Simulation summary

Calculations on copper substituted for tungsten at the (103)[010] symmetrical tilt grain boundary in C11b-structured WSi<sub>2</sub> (lowest-energy site, one solute atom per 1.00 nm²) with r2SCAN yield a shortest Cu-Si distance from the solute of 2.42 Å, a shortest Cu-W distance from the solute of 2.96 Å, a Bader charge of the Cu solute of -0.04 e and a Voronoi volume of the Cu solute of 13.5 Å³.